Simulation summary

amorphous SiO2 with 4.1 OH/nm², band of the bend of OH bonded to Si (the lower in wavenumber of 2 such; 2 modes per cell) at the reacting site before the step O-H* + O-HfCl3* → (O)2HfCl2* + HCl (earlier: HfCl4 binds at O-H and loses Cl as HCl), 1.5 nm² cell by rev-vdW-DF2 (remark: such values missed their lab check in r2SCAN+rVV10; one small patch, and a learned potential made the glass) → intensity-weighted mean harmonic frequency 855 1/cm